r2SCAN run on K3Au3P2 in R-3m finished: electron effective mass in the lightest direction = 0.30 m_0, maximum directional electron effective mass = 0.70 m_0, DOS effective mass of electrons m_de = 1.30 m_0, CB to CB+1 separation ΔE at the CBM k-point = 1.29 eV, minimum energy separation to the next conduction band for states near the CBM = 0.54 eV, hole effective mass in the lightest direction = 0.55 m_0
PBE run on Os2HfSn in Fm-3m finished: electron effective mass in the lightest direction = 0.965 m_0, maximum directional electron effective mass = 0.965 m_0, DOS effective mass of electrons m_de = 3.914 m_0, CB to CB+1 separation ΔE at the CBM k-point = 0.22 eV, hole effective mass in the lightest direction = 0.131 m_0, highest hole effective mass in any crystal direction = 0.131 m_0
r2SCAN run on Nb₂Sn₃CdBa₆O₁₈ in I4mm finished: electron effective mass in the lightest direction = 0.42 m_0, maximum directional electron effective mass = 0.70 m_0, DOS effective mass of electrons m_de = 0.48 m_0, CB to CB+1 separation ΔE at the CBM k-point = 0.28 eV, minimum energy separation to the next conduction band for states near the CBM = 0.18 eV, abs(E_c↑ − E_c↓) = 0.00 eV
r2SCAN run on PaYSr₂O₆ in Fm-3m (remark: or more) finished: electron effective mass in the lightest direction = 50 m_0, maximum directional electron effective mass = 50 m_0
PBE run on lead(II) oxide (PbO) in R-3 finished: electron effective mass in the lightest direction = 0.62 m_0, maximum directional electron effective mass = 2.482 m_0, DOS effective mass of electrons m_de = 1.47 m_0, CB to CB+1 separation ΔE at the CBM k-point = 1.17 eV, hole effective mass in the lightest direction = 0.938 m_0, highest hole effective mass in any crystal direction = 2.325 m_0
r2SCAN run on Ag3RhNb2S6 in R-3m finished: electron effective mass in the lightest direction = 0.46 m_0, maximum directional electron effective mass = 0.54 m_0, DOS effective mass of electrons m_de = 2.03 m_0, CB to CB+1 separation ΔE at the CBM k-point = 0.78 eV, minimum energy separation to the next conduction band for states near the CBM = 0.40 eV, hole effective mass in the lightest direction = 0.43 m_0
r2SCAN run on LiMg4Sb2As in R-3m finished: electron effective mass in the lightest direction = 0.28 m_0, maximum directional electron effective mass = 0.40 m_0, DOS effective mass of electrons m_de = 1.09 m_0, CB to CB+1 separation ΔE at the CBM k-point = 0.21 eV, minimum energy separation to the next conduction band for states near the CBM = 0.10 eV, hole effective mass in the lightest direction = 0.60 m_0
r2SCAN run on HgBaO₂ in R-3m finished: electron effective mass in the lightest direction = 0.44 m_0, maximum directional electron effective mass = 0.87 m_0, DOS effective mass of electrons m_de = 0.67 m_0, CB to CB+1 separation ΔE at the CBM k-point = 3.98 eV, minimum energy separation to the next conduction band for states near the CBM = 3.57 eV, hole effective mass in the lightest direction = 1.07 m_0
r2SCAN run on NaPb4CuTe5 in I-4 finished: electron effective mass in the lightest direction = 0.18 m_0, maximum directional electron effective mass = 0.44 m_0, DOS effective mass of electrons m_de = 0.872 m_0, CB to CB+1 separation ΔE at the CBM k-point = 0.31 eV, hole effective mass in the lightest direction = 0.371 m_0, highest hole effective mass in any crystal direction = 0.515 m_0
PBE run on WSr₃P₄ in I-43m finished: electron effective mass in the lightest direction = 0.21 m_0, maximum directional electron effective mass = 0.21 m_0, DOS effective mass of electrons m_de = 0.44 m_0, CB to CB+1 separation ΔE at the CBM k-point = 0.00 eV, minimum energy separation to the next conduction band for states near the CBM = 0.00 eV, hole effective mass in the lightest direction = 0.48 m_0
r2SCAN run on HgPb₂Br₆ in P-1 finished: electron effective mass in the lightest direction = 0.70 m_0, maximum directional electron effective mass = 2.29 m_0, DOS effective mass of electrons m_de = 0.98 m_0, CB to CB+1 separation ΔE at the CBM k-point = 1.11 eV, minimum energy separation to the next conduction band for states near the CBM = 0.72 eV, hole effective mass in the lightest direction = 0.90 m_0
PBE+D3 run on ordered SbBr₁.₅Cl₁.₅ in R3 finished: electron effective mass in the lightest direction = 0.75 m_0, maximum directional electron effective mass = 0.87 m_0, DOS effective mass of electrons m_de = 3.27 m_0, CB to CB+1 separation ΔE at the CBM k-point = 0.59 eV, minimum energy separation to the next conduction band for states near the CBM = 0.00 eV, hole effective mass in the lightest direction = 0.61 m_0